crystal; case; functional; remark; formation energy (charge 0) [eV]
interstitial O in non-crystalline InGaZnO4; at a site where it rests at charge 0 as a peroxide ion, with O bonded to Ga at 1.91 Å, Ga at 2.08 Å, and O bonded to Zn at 2.00 Å, In at 2.17 Å, Fermi level at the conduction band minimum, against ½O2; HSE06 (relaxed in HSE06); "a learned potential made the glass; not checked against measurements, and a related check on crystals missed; one site in one model"; 1.06